Simulation summary

At the r2SCAN level, an Au-on-Ga substitution (Au_{Ga}) in monoclinic gallia (Ga site with O coordination number 6 and average bond distance 2.00 Å, supercell moment 1 μB for charge -1, 0 μB for charge -2) (remark: it has rearranged away from the named sites; one vibration describes it poorly; such barriers missed their lab check, and real ones can be far lower) shows a classical electron capture barrier at charge -1 from the configuration coordinate diagram of 0.56 eV. At the r2SCAN+rVV10//rev-vdW-DF2 level, the elementary step Rh(PF₃)* → Rh* + PF₃* over the (111) facet of rhodium with phosphorus preadsorbed at 6.0 atoms nm⁻² (surface cell area 1.01 nm²) (remark: this method puts whole depositions too far uphill; the surface itself rearranges; the slab's lower magnetic state isn't used) shows a ΔEr (each adsorbed species calculated separately) of -0.16 eV. At the PBEsol ΔSCF on HSE06 geometries level, a Si atom (bonded to 4 O at 1.58 to 1.68 Å; 0.7 Å into the amorphous SiO2 from the interface) in a stack of amorphous SiO2 on rutile SnO2(101) (remark: atoms' shifts narrowly missed their lab check; one small model of the interface; the frozen core made Si's shifts 12% too large in test molecules) shows a ΔEB(Si 2p) referenced to the average line position inside the a-SiO₂ layer of -0.51 eV, a Si 2p BE shift due to initial-state effects, relative to the average BE inside the a-SiO₂ layer of -0.01 eV and a core-hole screening contribution to the Si 2p shift with respect to the average line in the interior of the amorphous SiO₂ of -0.50 eV. At the TASK level, H interstitial near the a-SiO₂/β-Ga₂O₃(2̄01) interface (5.2 Å into the β-Ga2O3 from interface 2, bonded to 1 O at charge +1, bonded to 2 Ga at charge -1) (remark: one site in one model; the H stays a proton, with its electrons on the stack's own atoms; its depth differs with its charge; the same calculation in HSE06 missed its lab check) shows an effective correlation energy U for defect charge q = 0 of -1.91 eV. According to r2SCAN, O vacancy close to the GaN(0001)/Al₂SiO₅ interface (3.7 Å into the amorphous Al2SiO5 from interface 2, the N face, (000-1), of GaN against Al2SiO5, at a site bonded to 1 Al + 1 Si, Fermi level at the VBM of GaN, against O2 molecules) (remark: one site in one model; includes a wider rearrangement of the stack; not converged with the cell's size; not checked against measurements) has an E^f (q = 0) of 5.34 eV. According to LAK on r2SCAN geometries, an O atom (bonded to 4 In at 2.23 to 2.30 Å) in amorphous InGaZnO_x (In/Ga/Zn molar ratio 3/1/1) (quenched structure 7, no defects) (remark: such values missed their lab check; a learned potential made the glass) has a ¹⁷O quadrupole coupling constant (C_Q) of 2.38 MHz. At the HSE06 level, the As–Be complex (As_{N}–Be_{Ga}) in wurtzite gallium(III) nitride (space group No. 186) (charge 0, spin 1/2, about Cs symmetry, nucleus: Ga with 4 N at 1.97 to 1.98 Å, 3.14 Å from the atom with the most spin) shows an e²qQ/h for ⁶⁹Ga of 7.38 MHz, an EFG asymmetry parameter η of 0.09, a ∫(ρ↑ − ρ↓) dV over the atom's Voronoi cell of -0.001 electrons, a s contribution to the site's PAW-sphere spin magnetisation of -0.001 electrons and a d-projected spin magnetization within the atom's PAW sphere of 0.001 electrons. According to rev-vdW-DF2, an ordered monolayer of the alkene C14H28 (Ge-H* + R-CH=CH2 → Ge-CH2CH2R*, R = dodecyl) on H-terminated Ge(111) (one H per surface Ge atom) (4.81 molecules/nm², 2 per cell) (remark: not checked against measurements) has a SAM formation energy per molecule vs the unfunctionalized surface and gas-phase precursor (negative if exothermic) of -2.31 eV and an area-normalized reaction energy with respect to the uncoated substrate and the vapor (negative values favorable) of -11.1 eV/nm². At the TASK level, a silicon dangling bond back-bonded to three N atoms with an S atom added, near the interface of Si₃N₄ on the polar faces of GaN (1.0 Å inside the a-Si₃N₄ layer, measured from interface 2 with the N-face (0001̄) of GaN) (remark: one site in one model; shallow levels aren't counted; a lower structure may be missing; the passivant also bonds to other atoms; its rebonding leaves an atom further out short of a bond) shows a lowest-energy charge state with the Fermi level at the GaN valence band edge of 1 e and a q(EF = E_CBM), GaN of -1 e. At the r2SCAN+rVV10 level, one H2O molecule in amorphous La2Si2O7 (at one cell's bottleneck, in a ring of 2 La, 4 Si and 6 O atoms, centred 1.7 Å from the nearest atom of the undisturbed glass, closest contact H to O 1.52 Å, at the transition state) (remark: a learned potential made the glass; for the intact gas, which may also react with the glass; a lower path may be missing) shows a total Bader charge of the molecule of -0.05 e, a maximum bond length in the molecule of 1.005 Å, a greatest distance moved by any atom of the glass of 0.96 Å and a ΔE_strain of the amorphous host of 1.31 eV. According to r2SCAN with semicore states, an O atom (bonded to 4 Zn at 1.99 to 2.06 Å) in amorphous In-Zn mixed oxide with a molar In-to-Zn ratio of 1:5 (quenched structure 6, no defects) (remark: such values missed their lab check; a learned potential made the glass) has a ¹⁷O quadrupole coupling constant (C_Q) of -3.23 MHz. At the r2SCAN+rVV10 level, a surface O atom (bonded to H and 2 Al, and to Fe of the adsorbate; donating 2 H bonds to O; 0.1 Å above the adsorbate-free surface's top heavy atom) beside the adsorbed product of the step Fe(CO)5 → Fe(CO)4* + CO on hydroxylated alpha-phase Al₂O₃ (0001) with 15.3 × 10¹⁴ bridging OH groups per cm² (θ = 0.73 nm⁻²) (remark: the product may have lower forms) shows a bond distance R(O–H) of 0.98 Å, a min. O-Al bond distance of 1.87 Å, a longest O–Al bond length of 2.06 Å, a substrate–adsorbate bond distance d(O–Fe) of 2.14 Å and a minimum d(H···A) for hydrogen bonds donated to O of 2.07 Å. According to harmonic transition-state theory on r2SCAN+rVV10//rev-vdW-DF2, bond cleavage in Si₂Cl₆* giving SiCl₂SiCl₃* + Cl* on Si-terminated C54-TiSi₂(111) after preadsorption of 8.8 Br atoms nm⁻² (surface cell area 1.36 nm²) (remark: the same calculation in rev-vdW-DF2 missed its lab check on clean surfaces' barriers; the layer has a lower arrangement that the search missed; the barrier may be too high, as the path starts above the reactants' lowest state; the surface itself rearranges; counts from the reactant's rearranged layer; the top may be too high, as its layer is in a higher form than the reactant's; the search may have missed a lower arrangement of the layer; may include a further rebuilding of the surface; the layer is metastable; the barrier may be too low, as DFT didn't follow the whole path; may be too fast, as any rise to the separated fragments isn't counted) has a log10 of the reactive sticking coefficient at 300 °C, neglecting site blocking by the layer of -30.9. At the r2SCAN+rVV10 level, the band of the antisymmetric deformation of CH3 bonded to C (4 modes per cell) at the reacting site after the step AlMe2(OiPr) → AlMe(OiPr)* + Me* on bare (110)-oriented Mo (cell area 1.1 nm²) (remark: such values missed their lab check in r2SCAN+rVV10; the product may have lower forms) shows a lowest harmonic normal-mode frequency within the band of 1457 cm^-1 and a harmonic vibrational frequency of the band's highest mode of 1484 cm^-1. According to TASK on r2SCAN+rVV10 geometries, 2H-WSe₂ (space group P63/mmc) with Re replacing 3.12% of the W atoms (5.0×10²⁰ cm⁻³) (bulk layered crystal, periodic neutral dopants, undoped r2SCAN+rVV10 lattice, site symmetry mm2, no SOC) (remark: not checked against measurements; another form is close in energy, and other methods may prefer it; other states lie between the host-like edges) has a computed ΔEg on doping (host-like band edges) of 0.000 eV. According to DD-RSH-CAM, a B interstitial defect (Bᵢ) in ordered Mg₀.₅Zn₀.₅O (space group No. 26) (ordered alloy) (remark: a lower state may be missing; the host's gap may be too wide; this method missed its lab check) has a trap level Et − Ev (+3/+1) of 4.08 eV, a trap depth Ec − Et (+3/+1) of 1.65 eV, a trap level Et − Ev (+1/0) of 5.56 eV and a trap depth Ec − Et (+1/0) of 0.17 eV. At the r2SCAN level, the P–vacancy complex (P_{Ge}–V_{Si}) in zinc-blende Si₀.₅Ge₀.₅ (space group No. 216) (ordered compound, not a random alloy, M_tot(q = +1) = 0 μB, M_tot(q = 0) = 1 μB) (remark: one charge would lose its carrier to a band; such values missed their lab check) shows a reorganization energy in charge state +1, from the optimized geometry of charge state 0 of 0.07 eV, a dimensionless Huang–Rhys coupling constant S for the defect relaxing in charge state +1 from its charge 0 geometry of 7.8, an effective mode energy in charge state +1, one-dimensional +1/0 configuration coordinate of 8 meV, a reorganization energy in charge state 0, from the optimized geometry of charge state +1 of 0.07 eV, a dimensionless Huang–Rhys coupling constant S for the defect relaxing in charge state 0 from its charge +1 geometry of 8.1 and an effective mode energy in charge state 0, one-dimensional +1/0 configuration coordinate of 9 meV. According to HSE06 on r2SCAN geometries, an O atom (bonded to 1 In, 1 Ga and 2 Zn; 3.02 Å from the defect) at an O vacancy with two H 3.6 and 3.9 Å away (charge +2; as one H on metal and a hydroxyl; the missing O was bonded to 1 In and 3 Zn; the metals nearest to the vacant site are Zn at 1.7 Å, Zn at 2.2 Å, Zn at 2.2 Å, In at 2.5 Å and Zn at 3.0 Å) in amorphous InGaZnO_x (In/Ga/Zn molar ratio 2/1/3) (remark: such values missed their lab check; a learned potential made the glass) has a ¹⁷O quadrupole coupling constant (C_Q) of 4.20 MHz. According to HSE06-D3(BJ)//r2SCAN+rVV10, the etch step *Ta + *OH + HF(g) + H2O(g) → *Ta-F + H2O(g) + H2O(g) (HF turning OH into H2O, with H2O as the proton's relay) on a-Ta₂O₅ (4.7 OH/nm²) (at a site with one Ta that starts bonded to O at 1.88, O at 1.89, O at 1.90, O at 1.91 and O at 2.05 Å, 1.27 nm² cell) (remark: one patch of a glass that a learned potential made; the saddle may be that of another motion; the surface is metastable, as it has a lower form) has a computed energy gap Eg of the thin slab with its surface states at the transition state of 4.79 eV. At the DD-PBE0 on HSE06 geometries level, the Si–O complex (Si_{Hf}–Oᵢ) in hafnium dioxide (HfO₂) (space group No. 29) (charge -1, spin 1/2, about C1 symmetry, nucleus: O with 3 Hf at 2.03 to 2.14 Å, 4.55 Å from the atom with the most spin) (remark: this charge is never the stable one; the electron may be partly the host's own) shows an a_iso(¹⁷O) of -4.35 MHz, an anisotropic part b of the ¹⁷O hyperfine interaction (A∥ = a_iso + 2b) of -3.15 MHz, a ¹⁷O nuclear quadrupole coupling e²Qq/h of 1.79 MHz and a ∫(ρ↑ − ρ↓) dV over the atom's Voronoi cell of 0.017 electrons. At the r2SCAN molecular dynamics level, the recoil ejection of H2O from the surface of α-cristobalite SiO₂(101) with 4.9 nm⁻² of single (non-geminal) silanols and 1.2 nm⁻² of added HF (centre-of-mass kick of 0.8522 eV on H₂O away from the surface along its normal, not covalently bonded, H lying 0.12 Å below the highest atom, 1.63 nm² cell, 0 K, single run) (remark: may be off, as the trajectory didn't conserve energy well) shows a highest force resisting detachment of H₂O from the surface of 0.42 eV/Å, an outward normal displacement Δz of H₂O at the force maximum of 0.81 Å, a polar ejection angle θ of H₂O at the moment of escape of 15 degrees, a lateral center-of-mass kinetic energy of H₂O upon detachment from the surface of 0.01 eV, a rotational and vibrational kinetic energy of H₂O on leaving the surface of 0.01 eV and a substrate kinetic energy as H₂O escapes from the surface of 0.02 eV. At the binary-encounter-Bethe (BEB) theory on G0W0 levels//ωB97X-D3(BJ) level, gaseous V(OMe)4 (name: tetramethoxovanadium) (remark: not checked against measurements) shows a total electron impact ionisation cross-section at 70 eV of 23.3 Å², a total electron impact ionisation cross-section at 100 eV of 23.3 Å², a total electron impact ionisation cross-section at 200 eV of 19.3 Å², a total electron impact ionisation cross-section at 500 eV of 11.8 Å² and a total electron impact ionisation cross-section at 1000 eV of 7.25 Å². According to harmonic transition-state theory on rev-vdW-DF2, the decomposition of SiH₂Cl₂* to SiHCl₂* + H* over silicon-terminated TaSi₂(101̄2) with preadsorbed iodine (6.5 atoms/nm²) (surface cell area 1.53 nm²) (remark: this method missed its lab check on clean surfaces' barriers; the surface itself rearranges; the layer rearranges into a higher form than its reference, and a lower one may exist; an adsorbed state may be short-lived; the barrier may be too high, as the path starts above the reactants' lowest state; the search may have missed a lower arrangement of the layer) has a log10 of the reverse rate constant in s⁻¹ at 300 °C, per site at unit coverages of -3.4. At the LAK on r2SCAN geometries level, MgZnO2 (Pmc21) with Sn on 12.5% of the Zn sites (2.6×10²¹ cm⁻³) (ordered alloy, periodic array of neutral dopants, at the undoped r2SCAN lattice, no spin-orbit coupling) (remark: not checked against measurements; the host is distorted throughout the cell) shows a computed second in-gap impurity band from the bottom, centroid E − E_VBM of 1.60 eV, a computed bottom of impurity band 2 in the band gap, counted from lowest, above the valence-band edge of 1.16 eV, a computed E_top(second-lowest impurity band, in gap) − E_VBM of 1.77 eV, a fraction of states filled in the second-lowest impurity band in the band gap of 100 %, an on-site Sn contribution to the second-lowest impurity band in the forbidden gap of 28 % and a projection onto Sn's neighbours of the second-lowest in-gap impurity band of 50 %.